Simulation summary

At the LDA level, a 2D sheet of monoclinic HfS$_{2}$Br$_{2}$ in C2/m (1L) shows a CBM depth below vacuum of 4.59 eV.
According to optB88-vdW, the (11-20) surface of CsAuF6 in R-3 (8.0 Å film) has a CBM depth below vacuum of 6.64 eV.
At the HSE06 level, a sheet of WMo2S6 shows a CBM depth below vacuum of 4.16 eV.
At the TASK level, the (11-20) surface plane of trigonal Cd$_{2}$HgSSe$_{2}$ in P3m1 (slab thickness = 6.4 Å) shows a CBM depth below vacuum of 3.57 eV.